Simulation summary

Crystal  System  Theory  Remark  Isotropic hf interaction constant a of ⁶⁹Ga [MHz]  b(⁶⁹Ga) (axial hf term, A∥ = a + 2b) [MHz]
cubic GaAs  Ta dopant on a Ga site, charge 0, spin 1, about Td symmetry, nucleus: Ga with 4 As at 2.45 to 2.46 Å, 4.04 Å from the atom with the most spin, mean of 12 alike  r2SCAN on HSE06 geometries  the isotropic part lacks core polarization; in a test radical the isotropic part was over 25% off the all-electron value  83.5  2.63
hexagonal GaN  Li dopant on a Ga site complexed with a Ca dopant on a Ga site, charge -2, spin 1/2, about Cs symmetry, nucleus: Ga with 4 N at 1.94 to 1.96 Å, 3.35 Å from the atom with the most spin  PBEsol on HSE06 geometries  the isotropic part lacks core polarization  -8.18  0.47